Compound, System, Theory, Remark, C_Q(⁷¹Ga) [MHz], Quadrupole asymmetry parameter η
a-InGaZnO4 cooled at a rate of 270 × 10¹² K/s, "Ga atom (neighbours O at 1.83, 1.88 and 1.96 Å; H at 1.52 Å; nearest metal In at 3.08 Å; 1.52 Å from the defect) at an O vacancy holding two H (charge 0; as two H on metals; the missing O was bonded to 2 In and 1 Ga; nearest metals Ga at 1.8 Å, In at 2.3 Å, Zn at 2.8 Å, In at 2.9 Å and Zn at 3.5 Å)", HSE06 on r2SCAN geometries, such values missed their lab check; a learned potential made the glass; includes a lasting rearrangement of the glass, -41.8, 0.65